compound & symmetry & method & cohesive energy (E_c) [eV atom⁻¹] \\
\hline
CaIrO3 & Cmcm & r2SCAN & 5.45 \\
barium bismuth indium selenide (Ba₂BiInSe₅) & Cmc2₁ & r²SCAN+rVV10 & 4.03 \\